Y2In2S in R-3m, +2% biaxial strain in the (0001) plane, other dimensions held by DFT (r2SCAN) -> lowest ω_opt(Γ) (< 0 if imaginary) 47.78 cm^-1